Calculated properties

According to rev-vdW-DF2//r²SCAN+rVV10, the reaction MoCl5 → MoCl4* + Cl* at a full inhibitor layer of (dimethylamino)trimethylsilane (bound by SiMe3(NMe2) + H* → SiC3H9* + C2H7N; 2.7 per nm²) on amorphous MoO₃ with 4.1 OH/nm² (model of the native oxide on Mo) (1.46 nm² cell) (remark: not checked against measurements; a product has no bond to the surface, and might desorb; an electron may have moved between the precursor and the surface; its electronic state is in doubt; may be too low, as electrons probably enter the slab's coarsely sampled conduction band; one patch of a glass that a learned potential made) has a ΔEr for forming the adsorbed products from the non-interacting reactants of -0.81 eV. At the rev-vdW-DF2//r²SCAN+rVV10 level, the reaction Ru(C6H6)(chd) → Ru(C6H6)* + chd (Ru(C6H6)(chd) = (benzene)(1,3-cyclohexadiene)ruthenium) on hydroxylated m-ZrO₂(1̄11) with 4.5 bridging OH/nm² (1.33 nm² cell) (remark: not checked against measurements) shows a ΔEr for forming the adsorbed products from the non-interacting reactants of 0.74 eV, a reaction energy from the separated reactants to the separated products of 1.26 eV, a ΔE_rxn (separated reactants → separated products, surface annealed) of 1.10 eV and a product desorption energy of 0.53 eV.